Simulation summary

We ran DD-PBE0 on HSE06 geometries on a Fe substitutional on In in cubic diindium trioxide (charge +1, spin 2, on the In site with 6 O at a mean 2.19 Å, about C2 symmetry, nucleus: In with 6 O at 2.12 to 2.29 Å, 3.33 Å from the atom with the most spin, mean of 2 alike) and found that its Voronoi spin population of the atom is 0.005 electrons.

We ran harmonic transition-state theory on optB88-vdW//rev-vdW-DF2 on the decomposition of chemisorbed or physisorbed CH3NH to surface-bound CH3N and H on Al/Rh-terminated RhAl(110) (remark: the same calculation in rev-vdW-DF2 missed its lab check on barriers) and found that its log10 of the forward rate constant in s⁻¹ at 200 °C is 5.9, its log10 of the forward rate constant in s⁻¹ at 300 °C is 7.2, its log10 of the forward rate constant in s⁻¹ at 400 °C is 8.2 and its log10 of the backward rate constant in site⁻¹ s⁻¹ at 300 °C and unit coverages is 3.6.

When a Li substitutional on Zn in indium gallium zinc oxide (InGaZnO4) [P2/m] (cation-ordered cell, M = 2 μB at charge +1, M = 1 μB at charge 0) is calculated with HSE06 (remark: such values missed their lab check), the effective phonon energy ħΩ in charge state +1, along the +1/0 configuration coordinate is 27 meV, the Franck–Condon energy EFC in final charge state 0, from the ground-state geometry of initial charge state +1 is 1.16 eV, the HR factor, q = 0, starting at the q = +1 geometry is 31, the effective phonon energy ħΩ in charge state 0, along the +1/0 configuration coordinate is 33 meV and the emission linewidth at 0 K for electron capture by the +1 charge state is 0.52 eV.

When the band of the bend of OH bonded to Si (the higher in wavenumber of 2 such; one mode per cell) on (0001) face of 4H-SiC with each surface silicon capped by a single OH group (1.0 nm² supercell) is calculated with rev-vdW-DF2 (remark: an idealized termination), the vibrational frequency in the harmonic approximation is 1056 1/cm.

When the aqueous oxidation of the Si-H bond of Si(OSiH3)(SiH3)2-H (a cluster model of silicon's native oxide) by HO2⁻ (explicit solvation by 3 extra waters, 1 molar etchant, oxidation in more than one elementary step) is calculated with ωB97M-V/C-PCM//B3LYP-D4 (remark: this method missed its lab check; the change with temperature is unreliable; probably too high, as this functional overestimates saddles with a long O-O bond), the log10 of the Eyring rate constant per bond (s⁻¹) at 80 °C and 1 M etchant is 3.9.

We ran r2SCAN on a Ga atom (bonded to 4 O at 1.83 to 1.89 Å) in amorphous Ga-Zn mixed oxide with a molar Ga-to-Zn ratio of 2:1 (undefected host, quenched structure no. 2) (remark: such values missed their lab check; a learned potential made the glass) and found that its C_Q (e²qQ/h) of ⁷¹Ga is -13.8 MHz and its quadrupolar asymmetry parameter ηQ is 0.38.

We ran r2SCAN on an O atom (bonded to 3 Zn; 3.06 Å from the defect) at interstitial H (charge -1; as H on metal; nearest metals Zn at 1.7 Å, In at 1.9 Å, Zn at 2.8 Å, Zn at 2.9 Å and Zn at 3.2 Å) in amorphous In-Ga-Zn oxide (In:Ga:Zn = 1:3:6) (remark: not checked against measurements; a learned potential made the glass; usually not the lowest form at this charge; without the cell's charged background, about 0.2 eV higher per unit of positive charge; with the core hole its sign may differ) and found that its initial-state oxygen 1s core-electron binding energy minus its mean value in the film without defects is -0.47 eV and its defect-induced initial-state shift in the O 1s binding energy of the same atom is -0.22 eV.

When the reaction Si(CH3)(OC(CH3)(CHC(CH3)(O)))* → acac* + SiCH3* on Cu(111) (acac: acetylacetonate) is calculated with harmonic transition-state theory on r²SCAN+rVV10//rev-vdW-DF2 (remark: the same calculation in rev-vdW-DF2 missed its lab check on barriers), the log10 of the forward rate constant in s⁻¹ at 200 °C is 6.1, the log10 of the forward rate constant in s⁻¹ at 300 °C is 7.2, the log10 of the forward rate constant in s⁻¹ at 400 °C is 8.0 and the log10 of the backward rate constant in site⁻¹ s⁻¹ at 300 °C and unit coverages is 9.9.

We ran LAK + Boltzmann transport with a constant relaxation time on antiperovskite Y3AlC (after r2SCAN structural relaxation) (remark: the same calculation in r2SCAN missed its lab check on Hall coefficients for a constant mean free path; its Fermi surface is small, so slight doping could change this greatly) and found that its 295 K ordinary Hall coeff. (low field, − for electrons, + for holes) is -189 ×10⁻¹⁰ m³/C.

When a P substitutional on Ga in zinc-blende gallium monoarsenide [F-43m] (charge 0, atom: As with 1 P at 2.35 Å and 3 Ga at 2.48 to 2.50 Å, 2.4 Å from the defect) is calculated with r2SCAN (remark: metastable, as the same atoms form a lower defect), the QTAIM atomic charge of As in the ground state is -0.41 e and the defect-induced change in the Bader charge on arsenic is 0.26 e.

When a hafnium–oxygen divacancy in monoclinic hafnium(IV) oxide (charge -1, spin 1/2, on the O site with 3 Hf at a mean 2.08 Å, about C1 symmetry, nucleus: O with 2 Hf at 1.93 to 1.98 Å, 2.79 Å from the atom with the most spin) is calculated with r²SCAN on HSE06 geometries (remark: this charge is never the stable one), the quadrupolar coupling constant χ of oxygen-17 is 1.34 MHz and the Voronoi spin population of the atom is 0.047 electrons.

We ran transition-state theory on ωB97M-V//r²SCAN+rVV10 on the reaction C4H10O3P* + H2 → BuPO3H2 + H* at a full inhibitor layer of butylphosphonic acid (bound by BuPO3H2 + OH* → PC4H10O3* + H2O; 5.4 per nm²) on amorphous Al2O3 surface bearing 7.2 OH groups per nm² (in-plane cell area 1.11 nm², pressure of the gas 10 Pa) (remark: r2SCAN+rVV10 missed its lab check on layers' densities and losses; a higher saddle may lie on the way; one patch of a glass that a learned potential made; other bonds change too; the loss may only thin the layer; the reference surface relaxed to a lower form; the slab has a lower form) and found that its log10 of the net rate per site in s⁻¹ at 150 °C, ignoring competing reactions is -22.3, its log10 of the net rate per site in s⁻¹ at 250 °C, ignoring competing reactions is -16.6, its log10 of the net rate per site in s⁻¹ at 350 °C, ignoring competing reactions is -13.4 and its log10 of the net rate per site in s⁻¹ at 450 °C, ignoring competing reactions is -11.2.

We ran ωB97X-D3(BJ) on the TS of the protolysis WCl6(g) + (CH3)2NNH2(g) → W(CH3N(CH3)NH)Cl5(g) + HCl(g) (S = 0 pathway) and found that its r_H–Cl (forming bond) is 1.87 Å and its Mayer bond order of the forming H-Cl bond is 0.26.

We ran rev-vdW-DF2//r²SCAN+rVV10 on the reaction Si2H6(g) → Si2H5* + H* (dissociative adsorption) at the two atoms of one dimer (bare Si and bare Si) on clean Si(001)-2×1 with a single Ge atom at the nearest non-bonded equivalent surface site (surface cell area 2.36 nm²) (remark: r2SCAN+rVV10 missed its lab check on barriers) and found that its energy barrier measured from the adsorbed state is 0.28 eV, its transition-state energy relative to the separated reactants is -0.32 eV, its Ea,rev is 1.95 eV and its Ea,overall (largest energy increase from any state to a later one) is 0.28 eV.

When an α-In2Se3-type monolayer of In2S3 (at -4% biaxial strain, relaxed from a polar start, fourfold metal below and sixfold above) is calculated with LDA (remark: not checked against measurements; another form is lower than the polar one), the VBM energy with the top-side vacuum level set to zero is -6.862 eV and the conduction band minimum relative to the top vacuum level is -5.751 eV.

When the fcc Cu(111)/hcp Ru(0001) junction with 6.8 × 10¹⁴ O atoms/cm² at the interface (lower crystal first, 13:12 ratio of surface cells, max. strain 1.4%, 16° between close-packed directions of adjacent crystals) is calculated with r2SCAN (remark: an idealized interface; a lower structure may exist), the areal Bader charge density of the O is -7.0 e/nm².